{"formula": "InSbSSe2", "sg": "P3m1", "case": "-1% uniaxial strain along [11-20]", "xc": "OFR2", "hole effective mass (harmonic mean over directions) [m₀]": 0.519, "median energy of optical transitions [eV]": 3.145}
{"formula": "Lu3ScSb4", "sg": "Pm-3m", "case": "-1.5% uniaxial strain along [111]", "xc": "PBEsol", "reflectance (589 nm) [%]": 44.58, "real part of the complex refractive index at 589 nm": 3.586, "real part of the complex refractive index at 193 nm": 1.536, "Im(ñ) at 193 nm": 2.109}
{"formula": "W2CoIrSi2", "sg": "R-3m", "xc": "r2SCAN+rVV10", "volume per atom [Å³/atom]": 15.7}
{"formula": "Ag5Al2", "sg": "I4/mmm", "xc": "r2SCAN+SOC", "volume per atom [Å³/atom]": 16.5}
{"formula": "RuAgF6", "sg": "R-3", "case": "+1.2% uniaxial strain along [0001]", "xc": "PET-OMat-S (machine-learned potential)", "volume per atom [Å³/atom]": 16.5}
{"formula": "SbGaSeTe2", "sg": "R3m", "case": "at 4 GPa", "xc": "vdW-DF-C09", "volume per atom [Å³/atom]": 25.7}
{"formula": "MnPdP", "sg": "Pmmn", "case": "spins 90° spiral", "xc": "PBEsol", "lattice parameter a [Å]": 3.616, "lattice constant b [Å]": 3.620, "lattice parameter c [Å]": 5.860, "mass per unit volume [g/cm³]": 8.329, "average nearest-neighbor distance [Å]": 2.267}
{"formula": "Au2CuIn", "sg": "I4/mmm", "xc": "PBEsol", "wavenumber of the lowest-lying optical phonon at the Brillouin zone centre (negative if imaginary) [cm^-1]": 66.06}
{"formula": "CsAsCl6", "sg": "R-3m", "xc": "r2SCAN", "electron band mass [m₀]": 0.75}
{"formula": "Cu7PtAu", "sg": "Imm2", "case": "+1.6% biaxial strain in the (100) plane", "xc": "r2SCAN", "lattice parameter a [Å]": 2.680, "lattice constant b [Å]": 8.028, "lattice parameter c [Å]": 10.81, "mass per unit volume [g/cm³]": 11.95, "average nearest-neighbor distance [Å]": 2.553, "d_min(Au–first shell) [Å]": 2.663}
{"formula": "AlGa3N4", "sg": "Amm2", "xc": "r2SCAN", "volume per atom [Å³/atom]": 11.7}
{"formula": "SrCaPd2Ga4Si2", "sg": "C2", "xc": "r2SCAN", "lattice parameter a [Å]": 5.972, "lattice constant b [Å]": 10.67, "lattice parameter c [Å]": 5.896, "mass per unit volume [g/cm³]": 5.974, "average nearest-neighbor distance [Å]": 2.625, "∠(a, c) of the conventional cell [degrees]": 91.19}
{"formula": "InAlS2", "sg": "C2/c", "xc": "MGGAC", "hole effective mass (harmonic mean over directions) [m₀]": 0.204}
{"formula": "C8O4Te2", "sg": "Pca2_1", "xc": "rVV10", "remark": "without LO-TO splitting", "highest optical phonon frequency at Γ [cm^-1]": 1748}
{"formula": "MnTiF6", "sg": "Fm-3m", "case": "-1% biaxial strain in the (111) plane", "xc": "optB88-vdW", "total magnetic moment per atom [μB/atom]": 0.62}
{"formula": "3R-TaS2", "case": "+1% biaxial strain in the (0001) plane", "xc": "r2SCAN+D3(BJ)", "density of states N(E) averaged over approximately E_F ± 0.2 eV [states/eV per atom]": 0.774, "Fermi velocity averaged over the Fermi surface [10⁵ m/s]": 2.595, "E_strain [meV/atom]": 3.275, "average in-plane stress (tensile positive) [GPa]": 2.703}
{"formula": "Cs2NaSbBr6", "sg": "Fm-3m", "xc": "PBEsol", "mass per unit volume [g/cm³]": 4.131, "average nearest-neighbor distance [Å]": 3.025, "lattice parameter a [Å]": 11.27, "average distance from the Sb site to its 6 nearest neighbors [Å]": 2.774}
{"formula": "Ni7Cu2", "sg": "P-62m", "xc": "EAM (force field)", "elastic stiffness coefficient c44 [GPa]": 30.81, "ν_H": 0.326, "v_L (polycrystal) [km s⁻¹]": 4.718, "transverse sound velocity v_t of the polycrystalline aggregate [km s⁻¹]": 2.396, "Debye temperature Θ_D from the average sound velocity [K]": 355.6}
{"formula": "SrZnSn", "sg": "P-6m2", "xc": "HSE06", "calculated energy gap [eV]": 0.00}
{"formula": "ScAgAlSn", "sg": "Pmmm", "xc": "r2SCAN", "formation energy [eV per atom]": -0.37}
{"formula": "Hf5CrCo4", "sg": "P4/mmm", "xc": "r2SCAN", "mass per unit volume [g/cm³]": 12.13, "average nearest-neighbor distance [Å]": 2.748, "lattice parameter a [Å]": 3.166, "lattice parameter c [Å]": 16.12, "average distance from the Cr site to its 8 nearest neighbors [Å]": 2.806}
{"formula": "Hg2Zn3Se3Te2", "sg": "Cm", "xc": "PET-OMAD-S+D3(BJ) (machine-learned potential)", "bulk elastic modulus [GPa]": 57}
{"formula": "ScAgSe2", "sg": "P3m1", "xc": "MACE-MPA-0 (machine-learned potential)", "wavenumber of the lowest-lying optical phonon at the Brillouin zone centre (negative if imaginary) [cm^-1]": 49.93}
{"formula": "HfPtSSe3", "sg": "Pm", "xc": "r2SCAN+D3(BJ)", "remark": "doubtful", "electron band mass [m₀]": 0.33}
{"formula": "SiH8", "sg": "I-4m2", "xc": "HSE06+D3", "wavenumber of the lowest-lying optical phonon at the Brillouin zone centre (negative if imaginary) [cm^-1]": 74.02}
{"formula": "Y2TiAg6", "sg": "P6/mmm", "xc": "PBEsol", "mass per unit volume [g/cm³]": 8.421, "average nearest-neighbor distance [Å]": 2.781, "lattice parameter a [Å]": 8.154, "lattice parameter c [Å]": 2.989, "average distance from the Ag site to its 11 nearest neighbors [Å]": 2.977}
{"formula": "TiNiZn5", "sg": "P4/mmm", "case": "+2.4% biaxial strain in the (001) plane", "xc": "LDA", "calculated energy gap [eV]": 0.00}
{"formula": "CrH3", "sg": "Pm-3m", "xc": "r2SCAN", "remark": "doubtful", "volume per atom [Å³/atom]": 5.3}
{"formula": "TaP", "sg": "I4_1md", "case": "+2% uniaxial strain along [001], other dimensions held", "xc": "r2SCAN+rVV10", "E_strain [meV/atom]": 5.723, "longitudinal stress in uniaxial tension (+) or compression (−) [GPa]": 5.978}
{"formula": "Sn4H8N2S2", "sg": "C2/c", "xc": "PBE0", "calculated energy gap [eV]": 3.26}
{"formula": "Cr3WTi2C6", "sg": "C2/m", "case": "-4.5% uniaxial strain along [010]", "xc": "AM05", "total magnetic moment per atom [μB/atom]": 0.23}
{"formula": "UAsTe", "sg": "P4/nmm", "xc": "WC", "density of states N(E) averaged over approximately E_F ± 0.2 eV [states/eV per atom]": 2.536, "DOS spin polarization near E_F [%]": 87.84, "largest local spin magnetic moment μ_spin [μ_B]": 2.056, "expt.": "UAsTe (UGeTe type, I4/mmm): ordered moment 1.6 μB (for U)"}